Calculated properties

Compound & Symmetry & System & experiment & Functional & Calculated bandgap [eV] \\
\hline
Ba$_{4}$MgAl & P4/mmm, #123 & - & - & DFT-HSE06 & 0.00 \\
coesite (SiO$_{2}$) & - & biaxial ε$_{∥}$ = -1.2%, (100) plane & unstrained SiO2 (quartz, P3121): band gap = 9.0 eV (approximate) & DD-r2SCANH & 10.32 \\